{"formula": "SnF3(100)/tetragonal BaTiO3(100) interface", "xc": "r²SCAN+rVV10 with HSE06 band edges", "hole barrier from the film into the substrate [eV]": 1.24, "electron barrier from the substrate into the film [eV]": 1.92}
{"formula": "W(110)/TiO2-terminated SrTiO3(001)", "xc": "r²SCAN+rVV10", "vertical distance across the interface [angstrom]": 2.11}
{"formula": "MoO3(100)/WO3(001)", "xc": "r²SCAN+rVV10", "work per unit area to separate the interface into two free surfaces [J/m2]": 0.320, "shortest film–substrate distance [angstrom]": 2.71, "interface dipole [eV]": 0.123}
{"formula": "SrF2(110)/CsF(110) interface, coincidence cell 3", "xc": "r²SCAN+rVV10 with HSE06 band edges", "hole barrier from the film into the substrate [eV]": -1.68, "electron barrier from the substrate into the film [eV]": 0.0492}
{"formula": "MoSe2(0001)/BeS(110) interface, coincidence cell 2", "xc": "r²SCAN+rVV10 with HSE06 band edges", "hole barrier from the film into the substrate [eV]": 1.70, "electron barrier from the substrate into the film [eV]": -0.978}
{"formula": "Ag(111)/HfSiO4(100)", "xc": "r²SCAN+rVV10 with HSE06 band edges", "Schottky barrier height for electrons [eV]": 2.48}
{"formula": "SnO2(100)/HfS2(0001) interface, coincidence cell 2", "xc": "r²SCAN+rVV10 with HSE06 band edges", "hole barrier from the film into the substrate [eV]": -2.26, "electron barrier from the substrate into the film [eV]": -1.25}
{"formula": "Er(0001)/Lu(0001)", "xc": "r²SCAN+rVV10", "work per unit area to separate the interface into two free surfaces [J/m2]": 2.81, "shortest film–substrate distance [angstrom]": 3.42, "work function difference (film minus the substrate) [eV]": -0.111}